{"formula": "model Ru native oxide: disordered RuO2 overlayer on Ru(0001), 3.8 OH per nm²", "case": "reaction RuO4 → RuO3* + O*, 1.57 nm² supercell", "xc": "r²SCAN+rVV10", "remark": "one patch of a glass that a learned potential made", "d_TS(Ru–O) of the bond cleaved in the reaction [Å]": 2.57, "lower bound on the imaginary frequency of the transition state [1/cm]": 126}
{"formula": "isolated neutral Li–Cu atom pair", "case": "lowest electronic state found, interaction energy divided by the bare nuclear Coulomb repulsion", "xc": "scalar-relativistic r²SCAN", "remark": "not checked against measurements", "Coulomb screening function at an internuclear distance of 1.3 Å": 0.00301, "Coulomb screening function at an internuclear distance of 1.4 Å": 0.00156, "Coulomb screening function at an internuclear distance of 1.5 Å": 0.000379, "Coulomb screening function at an internuclear distance of 1.6 Å": -0.000588, "Coulomb screening function at an internuclear distance of 1.8 Å": -0.00203}
{"formula": "Si(100)-(2×1), with one H on each dimer atom", "case": "Zr atom (in Cl3Zr; bonded to 3 Cl, and to Si of the surface) of the adsorbed product of the step Si-H* + ZrCl4 → Si-ZrCl3* + HCl, coverage 0.85 per nm²", "xc": "HSE06 ΔSCF on r²SCAN+rVV10 geometries", "remark": "its lab check passed, but had no case like this; its calibration, in a metal, may not carry over; the product may have lower forms; less sure, as electrons probably drifted into a level that the hole pulls down; less sure for a transition metal in a compound", "zirconium 3d5/2 ionisation energy referred to the adsorbate-free surface's vacuum level after calibration against a single measured line [eV]": 186.32}
{"formula": "the gas-phase dissociative electron attachment e⁻ + BH2Ph → BH2 + Ph⁻", "xc": "B2GP-PLYP-D3(BJ)//ωB97X-D3(BJ)", "remark": "not checked against measurements", "thermochemical threshold E_th(0 K) [eV]": 4.06}